Computed values

HSE06-D3(BJ)//r2SCAN+rVV10 with a ωB97M-V cluster correction run on SiO2(101) (α-cristobalite, 4.9 single silanols/nm²), reaction O-H* + Si2Cl6 + NMe3 → O-Si(SiCl3)Cl2* + NMe3·HCl (first ligand exchange; SiCl3 = trichlorosilyl), A_cell = 1.63 nm² (remark: not checked against measurements; other bonds change too) finished: overall reaction energy ΔE (isolated reactants → isolated products) = -1.35 eV, energy change on going from infinitely separated reactants to surface-bound products, before any desorb = -2.86 eV, E_des of the gas-phase product = 1.51 eV
RPBE//rev-vdW-DF2 run on CCHCHCHCO(ads) → CCHCHCHC(ads) + O(ads) on the Pt(111) surface (remark: not checked against measurements) finished: ΔE of reaction with adsorbates at infinite separation = 0.70 eV
rev-vdW-DF2 run on the reaction CH3OH* → CH3O* + H* on Rh(211) precovered with 9.4 CO per nm², 1.07 nm² cell (remark: not checked against measurements) finished: ΔE of reaction with adsorbates at infinite separation = 0.24 eV
rev-vdW-DF2//r2SCAN+rVV10 run on adsorbate-free Ta(110), reaction WCl4* → WCl3* + Cl* (further dissociation; following WCl5 → WCl4* + Cl*; the grafted W is bonded to four Ta of the surface), in-plane supercell area 1.23 nm² (remark: not checked against measurements; the starting surface has a lower form) finished: ΔE to the best-site product found = -0.58 eV
rev-vdW-DF2 run on reaction SiHCl3* → SiHCl2* + Cl* on Co/Si-terminated CoSi(100) precovered with 1.9 (Cp) per nm², slab cell with a surface area of 1.56 nm² (remark: not checked against measurements) finished: ΔE of reaction with adsorbates at infinite separation = -1.34 eV
rev-vdW-DF2 run on HCOOH* → CHOH* + O* on Mo(321) precovered with 3.0 (CH3)3CN/nm², slab cell with a surface area of 1.67 nm² (remark: not checked against measurements; the layer rearranges into a lower form than its reference; the layer has a lower arrangement that the search missed; the search may have missed a lower arrangement of the layer) finished: ΔE of reaction with adsorbates at infinite separation = -1.20 eV
RPBE//rev-vdW-DF2 run on reaction of Al(CH3CH(CH2)CH3)2* with Ti(CH3)Cl3* to form Al(CH3CH(CH2)CH3)2Cl* and Ti(CH3)Cl2* on Al-terminated Al3Ti(110) (remark: this method puts whole depositions too far uphill) finished: ΔE of reaction with adsorbates at infinite separation = 0.41 eV
r2SCAN+rVV10//rev-vdW-DF2 run on Co(CO)2* ⟶ Co(CO)* + CO* on Al/Co-terminated CoAl(110) with an AlCl areal density of 5.5 per nm², slab cell with a surface area of 0.91 nm² (remark: this method puts whole depositions too far uphill; the layer rearranges into a higher form than its reference, and a lower one may exist; the slab's lower magnetic state isn't used) finished: ΔE of reaction with adsorbates at infinite separation = -0.36 eV
r2SCAN+rVV10//rev-vdW-DF2 run on elementary step SiBr3CH3* → SiBr2CH3* + Br* on Si-terminated MoSi2(10-11) (hexagonal phase) (remark: not checked against measurements; the surface itself rearranges) finished: ΔE of reaction with adsorbates at infinite separation = -1.03 eV
r2SCAN on r2SCAN+rVV10 geometries run on a-SiCN:H with 21 at.% H (modeled as Si46N32C26H28), reaction Si-C + H2 → Si-H + H-C of one molecule with one Si-C bond, lowest value found among bonds of this type (remark: the same calculation in r2SCAN+rVV10 missed its lab check on reaction energies; the glass is a bond-switching model; this glass's gap and easiest reactions may be those of defects) finished: ΔrE relative to the infinitely separated molecule and glass, negative if exoergic = -1.42 eV
r2SCAN+rVV10//rev-vdW-DF2 run on the reaction SiBr3I* → SiBr2I* + Br* on Si-terminated HfSi(210) (axes b < c < a) (remark: not checked against measurements; an adsorbate has partly split; a pose with a barely broken bond is lower) finished: ΔE of reaction with adsorbates at infinite separation = -1.16 eV
rev-vdW-DF2 run on reaction ScI2* + H* → ScI* + HI* on Sc/Si-terminated ScSi(010) (axes c < a < b) (remark: this method puts whole depositions too far uphill) finished: ΔE of reaction with adsorbates at infinite separation = 3.03 eV
r2SCAN+rVV10 run on GeSe2 with an amorphous structure, reaction Se-Se + H2 → Se-H + H-Se of one molecule with one Se-Se bond, lowest value found among bonds of this type (remark: this method missed its lab check on reaction energies; a learned potential made the glass) finished: ΔrE relative to the infinitely separated molecule and glass, negative if exoergic = -0.31 eV
r2SCAN+rVV10//rev-vdW-DF2 run on N2H4(ad) → 2 NH2(ad) on Ru(0001) (C2H5 precoverage: 5.9 nm⁻²), slab cell with a surface area of 1.02 nm² (remark: not checked against measurements) finished: ΔE of reaction with adsorbates at infinite separation = -1.51 eV
rev-vdW-DF2 run on dissociation of adsorbed BH2OC(CH3)(CHC(CH3)(O)) into adsorbed BHOC(CH3)(CHC(CH3)(O)) and an adsorbed H atom on the (100) surface of Ir (remark: not checked against measurements; a bond is so stretched that an adsorbate may be little more than its pieces; a lower, chelated state may have been missed) finished: ΔE of reaction with adsorbates at infinite separation = -0.57 eV
RPBE//rev-vdW-DF2 run on elementary step CH3CH(CH2)CH3* → CH3C(CH2)CH3* + H* on D0₂₃-type ZrAl3(110) with Al termination (remark: not checked against measurements) finished: ΔE of reaction with adsorbates at infinite separation = 0.35 eV
r2SCAN+rVV10//rev-vdW-DF2 run on Rh(C2H4)2* ⟶ Rh(C2H4)* + C2H4* on Al/Rh-terminated RhAl(110) with an AlCl areal density of 5.9 per nm², slab cell with a surface area of 1.01 nm² (remark: this method puts whole depositions too far uphill; an adsorbed state may be short-lived) finished: ΔE of reaction with adsorbates at infinite separation = -0.80 eV
rev-vdW-DF2 run on reaction AlCpI* → Al(Cp)* + I* on Al-terminated NiAl(100) (remark: this method puts whole depositions too far uphill; an adsorbate's ring lies on the surface, and has nearly left its metal) finished: ΔE of reaction with adsorbates at infinite separation = -0.25 eV
rev-vdW-DF2 run on reaction Hf(N(CH3)2)(NH3)(Cp)* → Hf(N(CH3)2)(NH2)(Cp)* + H* on Hf/N-terminated HfN(100) (remark: this method puts whole depositions too far uphill) finished: ΔE of reaction with adsorbates at infinite separation = -1.83 eV
RPBE//rev-vdW-DF2 run on adsorbed Al(C2H5)2Cl → adsorbed Al(C2H5)2 + adsorbed Cl on η2-CuAl(001) with Al/Cu termination, lattice axes labelled so that b < c < a (remark: this method puts whole depositions too far uphill) finished: ΔE of reaction with adsorbates at infinite separation = 0.12 eV
rev-vdW-DF2 run on reaction H2* → 2 H* on Si-terminated PtSi(011) (axes b < a < c) precovered with 5.1 H per nm², slab cell with a surface area of 1.58 nm² (remark: not checked against measurements) finished: ΔE of reaction with adsorbates at infinite separation = 0.17 eV
r2SCAN+rVV10 run on otherwise H-passivated diamond(001)-2×1, reaction SiH2(g) → SiH2* (addition to dangling bonds; the Si atom bridges the two sites) at the two atoms of one dimer (bare C and bare C), in-plane supercell area 1.01 nm² (remark: not checked against measurements; a structure isn't fully relaxed) finished: ΔE_rxn from the separated reactants to the product = -4.20 eV
r2SCAN+rVV10 run on Nb2O5 with an amorphous structure, reaction Nb-O + HF → Nb-F + H-O of one molecule with one Nb-O bond, one bond selected for low ETS, r = 3.99 Å, CN(attacked Nb) = 6 O, CN(leaving O) = 2 Nb, θ(Nb–O–Nb) = 55° and 167° relative to the bond (remark: this method missed its lab check on reaction energies; a learned potential made the glass; other bonds change too; the search is unsure in glasses with a metal; the molecule falls apart with no barrier; the attacked bond doesn't fully break; counted from a lower form of the glass) finished: ΔrE relative to the infinitely separated molecule and glass, negative if exoergic = -1.52 eV
r2SCAN+rVV10 run on otherwise uncovered (110) surface of AlSb, reaction CH3* + H* → CH4(g) (recombinative desorption) at two top atoms that face each other across a trough (Al-CH3 and Sb-H), in-plane supercell area 1.61 nm² (remark: not checked against measurements) finished: reaction energy ΔEr to the isolated products = -0.50 eV, reaction energy, final state = products on the surface before desorption = -0.69 eV, desorption energy of the gas-phase product = 0.18 eV
r2SCAN+rVV10//rev-vdW-DF2 run on the reaction cyclo[CH(SiI3)CHCHCHCH]* → (Cp)* + SiI3* on Si-terminated Mo5Si3(110) (remark: not checked against measurements) finished: ΔE of reaction with adsorbates at infinite separation = -0.42 eV
rev-vdW-DF2 on r2SCAN+rVV10 geometries run on BPSG (Si28B6P4O75 model, Si:B:P = 14:3:2), reaction B-O + HBr → B-Br + H-O of one molecule with one B-O bond, at a single typical bond 1.38 Å long, where the attacked boron has 3 B–O bonds and the leaving oxygen has 1 O–B and 1 O–P bonds 142° apart (remark: the same calculation in r2SCAN+rVV10 missed its lab check on reaction energies; the glass is a bond-switching model) finished: ΔrE relative to the infinitely separated molecule and glass, negative if exoergic = 0.92 eV
rev-vdW-DF2//r2SCAN+rVV10 run on hydrogen-terminated germanium (111) with one Ge-H bond per top-layer atom, etch step (*Ge)2GeH2 → the surface without it + GeH2(g) (GeH2 leaving; once the site has reacted with 1 H2), A_cell = 1.25 nm² (remark: r2SCAN+rVV10 missed its lab check on desorption; includes the relief of any strain from the step before) finished: energy of reaction to form the isolated products = 2.78 eV
rev-vdW-DF2 on r2SCAN+rVV10 geometries run on La2Si2O7 with an amorphous structure, reaction Si-O + HF → Si-F + H-O of one molecule with one Si-O bond, one representative 1.61 Å bond forming angles of 94°, 96° and 145° at O, with 4 O ligands on the attacked Si and 1 Si and 3 La on the leaving O (remark: the same calculation in r2SCAN+rVV10 missed its lab check on reaction energies; a learned potential made the glass; other bonds change too; the search is unsure in glasses with a metal; the attacked bond doesn't fully break) finished: ΔrE relative to the infinitely separated molecule and glass, negative if exoergic = 0.63 eV
optB88-vdW//rev-vdW-DF2 run on reaction Ti(CH3)2Cp2* + H* → Ti(CH3)2(Cp)* + CpH* on N/Ti-terminated TiN(100) (remark: this method puts whole depositions too far uphill) finished: ΔE of reaction with adsorbates at infinite separation = -0.82 eV
r2SCAN+rVV10 run on Zn2SiO4 with an amorphous structure, reaction Si-O + HCl → Si-Cl + H-O of one molecule with one Si-O bond, mean value for 3 representative bonds (remark: this method missed its lab check on reaction energies; a learned potential made the glass; the search is unsure in glasses with a metal; many such bonds gave no path; at some sites the attacked bond doesn't fully break; at some sites it includes a lasting rearrangement of the glass) finished: ΔrE relative to the infinitely separated molecule and glass, negative if exoergic = 1.54 eV
r2SCAN+rVV10 run on amorphous Zr2Al2O7, reaction Zr-O + NH3 → Zr-NH2 + H-O of one molecule with one Zr-O bond, lowest found in a search over such bonds (remark: this method missed its lab check on reaction energies; a learned potential made the glass; the search is unsure in glasses with a metal; the attacked bond doesn't fully break) finished: ΔrE relative to the infinitely separated molecule and glass, negative if exoergic = 0.57 eV
rev-vdW-DF2//r2SCAN+rVV10 run on bare SnO2 rutile (110), etch step F2(g) → F (on 1 O) + F (on 1 Sn) (F2 breaking its F-F bond), A_cell = 1.29 nm² (remark: not checked against measurements; sensitive to the slab's thickness) finished: reaction energy ΔEr (product relative to isolated reactants) = -2.64 eV